First-principles data

Q: What does PBEsol give for the (010) surface of BaAg2SnSe4 [I222] (3.7 Å film)?
A: The specific surface energy is 0.2 J/m^2.

Q: What does BLYP give for TiMoN2(10-10) [No. 164] (9.8 Å film) (remark: doubtful: it includes the strain energy of another functional's geometry)?
A: The specific surface energy is 1.4 J/m^2.

Q: What does SevenNet-0+D3(BJ) (machine-learned potential) give for Cs3BrI2(110) [No. 123] (9.4 Å film)?
A: The specific surface energy is 0.2 J/m^2.

Task: estimate the PBEsol result for Mo3CrN4(11-20) [No. 187] (4.2 Å film) (remark: doubtful).
Answer: specific surface energy 2.6 J/m^2

Task: estimate the PET-OMat-S (machine-learned potential) result for L12 Ni3Pt(111) [No. 221] (6.3 Å film).
Answer: specific surface energy 1.9 J/m^2

Task: estimate the PBE result for the (010) surface of Ta2O5 [Cmmm] (19.5 Å film) (remark: doubtful: it includes the strain energy of another functional's geometry).
Answer: specific surface energy 0.6 J/m^2

Q: What does PBE give for the (110) surface of HfTiO4 [I41/amd] (7.2 Å film)?
A: The specific surface energy is 0.8 J/m^2.

Q: What does LDA give for the (001) surface of Pb2SeTe [P-1] (7.3 Å film) (remark: doubtful: it includes the strain energy of another functional's geometry)?
A: The specific surface energy is 0.6 J/m^2.

Q: What does PBE give for the (11-20) surface of TaNbC2 [P-6m2] (4.6 Å film)?
A: The specific surface energy is 2.5 J/m^2.

Task: estimate the SCAN result for MgWO4(110) [No. 141] (9.5 Å film) (remark: doubtful: it includes the strain energy of another functional's geometry).
Answer: specific surface energy 0.7 J/m^2

Task: estimate the PBE result for CaC2(001) [No. 63] (7.1 Å film).
Answer: specific surface energy 1.1 J/m^2

Q: What does PET-OMat-S (machine-learned potential) give for ThSbTe(100) [No. 129] (10.9 Å film)?
A: The specific surface energy is 0.7 J/m^2.

Task: estimate the PBE result for Y2ScInN4(11-20) [No. 166] (6.8 Å film).
Answer: specific surface energy 1.8 J/m^2

Q: What does RPBE+D3(BJ) give for Hg2SeTe(11-20) [No. 156] (8.8 Å film) (remark: doubtful: it includes the strain energy of another functional's geometry)?
A: The specific surface energy is 0.4 J/m^2.

Q: What does r2SCAN give for LiBeIrCu(110) [No. 216] (9.8 Å film) (remark: doubtful: it includes the strain energy of another functional's geometry)?
A: The specific surface energy is 1.5 J/m^2.

Q: What does PET-OMat-S (machine-learned potential) give for the (010) surface of rammelsbergite (NiAs2) [Pnnm] (11.5 Å film)?
A: The specific surface energy is 0.9 J/m^2.

Task: estimate the LDA result for bcc In(110) (13.1 Å film).
Answer: specific surface energy 0.5 J/m^2
When In (I4/mmm) is measured, the mean surface energy is 0.6 J/m².

Task: estimate the r²SCAN+SOC result for the (010) surface of IrPtGeSi [Pmc21] (18.2 Å film) (remark: doubtful: it includes the strain energy of another functional's geometry).
Answer: specific surface energy 2.0 J/m^2

Q: What does r2SCAN give for monoclinic GaAlO3(100) (6.0 Å film)?
A: The specific surface energy is 0.6 J/m^2.

Q: What does PET-OMAD-S (machine-learned potential) give for InGaAsBi(11-20) [No. 160] (8.8 Å film)?
A: The specific surface energy is 0.4 J/m^2.

Q: What does PBEsol give for the (11-20) surface of Sn2GeSeTe2 [P3m1] (8.5 Å film)?
A: The specific surface energy is 0.3 J/m^2.

Q: What does LDA give for WNi(110) [No. 123] (9.3 Å film) (remark: doubtful: it includes the strain energy of another functional's geometry)?
A: The specific surface energy is 3.2 J/m^2.

Q: What does revPBE give for VSi(010) [No. 38] (7.5 Å film) (remark: doubtful: it includes the strain energy of another functional's geometry)?
A: The specific surface energy is 2.0 J/m^2.

Task: estimate the PBE result for VPtNi(010) [No. 44] (7.3 Å film).
Answer: specific surface energy 2.7 J/m^2

Q: What does rVV10 give for NaCl-type CsCl(001) (10.6 Å film) (remark: doubtful: it includes the strain energy of another functional's geometry)?
A: The specific surface energy is 0.2 J/m^2.

Q: What does SevenNet-l3i5 (machine-learned potential) give for LaTiGe2(001) [No. 63] (6.2 Å film)?
A: The specific surface energy is 1.0 J/m^2.

Task: estimate the r2SCAN result for Ti2AuCu(110) [No. 99] (6.8 Å film) (remark: doubtful: it includes the strain energy of another functional's geometry).
Answer: specific surface energy 1.8 J/m^2

Q: What does PET-OMAD-S+D3(BJ) (machine-learned potential) give for In3Ga2P4As(010) [No. 44] (8.1 Å film)?
A: The specific surface energy is 1.0 J/m^2.

Q: What does PBE+D3(BJ) give for the (110) surface of Li2O [Fm-3m] (11.5 Å film)?
A: The specific surface energy is 1.6 J/m^2.

Q: What does PBE give for the (010) surface of AuCuSn2 [Imm2] (5.2 Å film)?
A: The specific surface energy is 0.9 J/m^2.

Task: estimate the PBE result for Ru3Cu(11-20) [No. 187] (4.1 Å film).
Answer: specific surface energy 2.7 J/m^2

Task: estimate the LDA result for Ti3Cr3S(010) [No. 8] (3.8 Å film) (remark: doubtful).
Answer: specific surface energy 2.4 J/m^2